Simulation summary

[HSE06+rVV10 on r2SCAN+rVV10 geometries] K adatom on a free-standing 1H-WS2 monolayer containing a single top-layer S vacancy, landing site when arriving from above, periodic 80-atom sheet: highest occupied molecular orbital (HOMO) energy with respect to the vacuum on the atom's side of the sheet = -4.51 eV, E_LUMO − E_vac (atom side) = -3.46 eV
[HSE06+rVV10 on r2SCAN+rVV10 geometries] one Ti atom on suspended single-layer h-BN with a double vacancy, adsorbed state, 70-atom supercell of the sheet: highest occupied molecular orbital (HOMO) energy with respect to the vacuum on the atom's side of the sheet = -4.43 eV, E_LUMO − E_vac (atom side) = -2.37 eV
[HSE06+rVV10 on r2SCAN+rVV10 geometries] one Ni atom on free-standing monolayer 1T-PtS2 with one S vacancy in the upper face, where it lands from above, in a periodic sheet of 47 atoms: highest occupied molecular orbital (HOMO) energy with respect to the vacuum on the atom's side of the sheet = -6.75 eV, E_LUMO − E_vac (atom side) = -4.64 eV
[HSE06+rVV10 on r2SCAN+rVV10 geometries] V on free-standing 1L h-BN with a single-ring hexavacancy, adsorbed state, 66-atom supercell of the sheet: highest occupied molecular orbital (HOMO) energy with respect to the vacuum on the atom's side of the sheet = -5.69 eV, E_LUMO − E_vac (atom side) = -3.51 eV
[HSE06+rVV10 on r2SCAN+rVV10 geometries] one Zn atom on defect-free freestanding single-layer 1T-ZrS2, adsorbed state, 48-atom supercell of the sheet (remark: the spin state depends on the k-mesh): highest occupied molecular orbital (HOMO) energy with respect to the vacuum on the atom's side of the sheet = -5.06 eV, E_LUMO − E_vac (atom side) = -4.81 eV
[HSE06+rVV10 on r2SCAN+rVV10 geometries] lone scandium adatom on suspended monolayer 1H-WS2 with a tungsten monovacancy, adsorbed state, 80-atom supercell of the sheet: highest occupied molecular orbital (HOMO) energy with respect to the vacuum on the atom's side of the sheet = -6.03 eV, E_LUMO − E_vac (atom side) = -5.38 eV
[r2SCAN+rVV10] one Cr atom on a substrate-free 1T-SnS2 single layer with an isolated S vacancy in the upper atomic plane of S, landing site when arriving from above, periodic 47-atom sheet: highest occupied molecular orbital (HOMO) energy with respect to the vacuum on the atom's side of the sheet = -5.70 eV, E_LUMO − E_vac (atom side) = -5.28 eV
[r2SCAN+rVV10] single Mn atom on free-standing ML 1H-WSe2 with one empty Se column, adsorbed state, 79-atom supercell of the sheet: highest occupied molecular orbital (HOMO) energy with respect to the vacuum on the atom's side of the sheet = -4.92 eV, E_LUMO − E_vac (atom side) = -3.80 eV